Simulation summary

Formula	System	Method	Remark	E(+2/0) − EV, with EV of amorphous In2O3 [eV]
an O vacancy with 2 Al in place of 2 Hf beside it near the interface of amorphous HfO2 on amorphous In2O3	0.0 Å into the amorphous HfO2 from interface 1	TASK	one site in one model; the defect moves or rebonds away from this site; a nearby site is lower; a lower state of another sort isn't counted; the same calculation in HSE06 missed its lab check	0.69